Simulation summary

Crystal  Space group  Theory  Volume-normalized absorption cross section of a small nanosphere in water (400–700 nm) [μm²/μm³]  Volume-normalized absorption cross section of a small nanosphere in water (700–1350 nm) [μm²/μm³]
tetragonal ZrNb2Mo  P4/mmm, No. 123  DFT-r2SCAN  11  4.0
tetragonal Nb2Ga3  P4/m, No. 83  DFT-r2SCAN  13  4.9
cubic TiNiCu2  F-43m, No. 216  DFT-r2SCAN  13  6.4
ZrFe4Rh  F-43m  DFT-r2SCAN  14  3.2